Calculated properties

1. half-Heusler ScPdSb(110) in F-43m, no. 216, d_slab = 6.7 Å: WC (remark: doubtful: it includes the strain energy of another functional's geometry) surface energy 1.45 J m⁻²
2. Cu2O in Pn-3m, (111) surface, 10.0 Å film: GGA-PBEsol (remark: doubtful: it includes the strain energy of another functional's geometry) surface energy 0.96 J m⁻²